## monoclinic GaIrS3 [P21/m]
r2SCAN+rVV10 results
root mean square displacement (RMSD) of S along the crystallographic a axis at 298 K: 0.083 Å
square root of the b-axis mean-square displacement of S at 298 K: 0.078 Å
rms thermal displacement of S atoms parallel to c at 298 K: 0.091 Å